DFT results

According to r2SCAN+rVV10 with HSE06 band edges, I-42d CuAlSe2(101) on Pbcm CaNb2O4(100) has a valence offset (film less substrate) of -0.74 eV and a conduction offset (film less substrate) of -0.52 eV.

According to r2SCAN+rVV10, P-3m1 PtSe2(0001) on I-42d AgGaTe2(101) (remark: this method failed a lab check: work of separation) has a work of separation of 0.25 J/m².

At the r2SCAN+rVV10 with HSE06 band edges level, the MgCu$_{2}$ (111)/Ba$_{3}$V$_{2}$O$_{8}$ (0001) contact (remark: this method failed a lab check: a barrier's change between two metals on one substrate) shows an electron barrier of 0.50 eV and a hole barrier of 4.84 eV.

According to r2SCAN+rVV10, P31c Si3N4(10-10) on Pnma GdScO3(100) has a work of separation of 3.58 J/m², a shortest distance across of 1.64 Å and an interface dipole of 3.24 eV.